1. SnP2O3Cl8 [P-1]: r2SCAN+rVV10 electron mass (at 18° from a) 0.96 m_e, electron mass (at 34° from the normal to the ac plane) 1.1 m_e, electron mass (at 30° from c) 1.4 m_e
2. C28H20N2O4 [P-1]: r2SCAN+rVV10 electron mass (at 8° from a) 4.5 m_e, electron mass (at 8° from b) 14 m_e
3. Ag3ReCl2F6 [C2/m]: r²SCAN electron mass (along a) 3.0 m_e, electron mass (along b) 11 m_e
4. NaLaI4 [P2/m]: r2SCAN+rVV10 electron mass (along b) 0.89 m_e, electron mass (at 15° from the normal to the bc plane) 8.1 m_e, electron mass (at 15° from c) 24 m_e
5. Pb2PtPuO6 [C2/m]: r²SCAN electron mass (at 3° from a) 5.6 m_e, electron mass (at 3° from the normal to the ab plane) 13 m_e, electron mass (along b) 19 m_e
6. Sr2AgMoO6 [P2_1/c]: r²SCAN electron mass (at 16° from c) 0.79 m_e, electron mass (along b) 0.99 m_e, electron mass (at 16° from the normal to the bc plane) 1.3 m_e
7. Li2CuMgF6 [P1]: r²SCAN electron mass (at 2° from c) 11 m_e
8. RbK2OI [P4/mmm]: r2SCAN+rVV10 electron mass (in the ab plane) 0.39 m_e, electron mass (along c) 0.31 m_e
9. MnInCl6 [C2]: r2SCAN+U+rVV10 electron mass (at 19° from the normal to the bc plane) 2.1 m_e, electron mass (along b) 3.4 m_e, electron mass (at 19° from c) 3.7 m_e
10. Na2ZnBr4 [Pnma]: r2SCAN+rVV10 electron mass (along c) 0.37 m_e, electron mass (along b) 0.38 m_e, electron mass (along a) 0.42 m_e
11. Pb2Cu(AsO4)2 [C2/m]: r²SCAN electron mass (along b) 2.5 m_e, electron mass (along a) 6.9 m_e
12. C15H9ClN4O [P-1]: r2SCAN+rVV10 electron mass (at 18° from the normal to the ab plane) 6.0 m_e
13. K3NaH4 [Cmmm]: r²SCAN electron mass (along a) 0.45 m_e, electron mass (along b) 0.53 m_e, electron mass (along c) 0.65 m_e
14. NaNpI4 [C2/m]: r2SCAN+rVV10 electron mass (along b) 4.8 m_e, electron mass (at 10° from [10−1]) 31 m_e
15. P2Se2O9 [Cc]: r²SCAN electron mass (at 3° from a) 3.9 m_e, electron mass (at 3° from the normal to the ab plane) 15 m_e
16. Ca2HfWO6 [P2_1/c]: r2SCAN+U electron mass (at 2° from the normal to the ab plane) 1.7 m_e, electron mass (at 2° from a) 10 m_e, electron mass (along b) 19 m_e
17. Sr3Ir2O9 [R-3c]: r²SCAN electron mass (in the ab plane) 6.9 m_e, electron mass (along c) 13 m_e
18. RaMnF6 [R-3m]: r2SCAN+U electron mass (in the ab plane) 3.4 m_e, electron mass (along c) 4.2 m_e
19. CaCeN2 [I41/amd]: r²SCAN electron mass (in the ab plane) 12 m_e
20. PuBr3 [C2/m]: r2SCAN+rVV10 electron mass (along b) 6.5 m_e, electron mass (along c) 7.6 m_e
21. Sr2PbS3 [Immm]: r2SCAN+rVV10 electron mass (along b) 0.097 m_e, electron mass (along a) 1.9 m_e, electron mass (along c) 3.6 m_e
22. SrGa2As2 [P2/m]: r²SCAN electron mass (along b) 0.10 m_e, electron mass (at 23° from the normal to the bc plane) 0.14 m_e, electron mass (at 13° from [10−1]) 0.37 m_e
23. SrCuAlTe3 [P2_1/m]: r2SCAN+rVV10 electron mass (along b) 0.25 m_e, electron mass (at 15° from a) 0.70 m_e, electron mass (at 15° from the normal to the ab plane) 1.5 m_e
24. CaBiO(CO3)F [Pcca]: r²SCAN electron mass (along a) 0.36 m_e, electron mass (along c) 0.36 m_e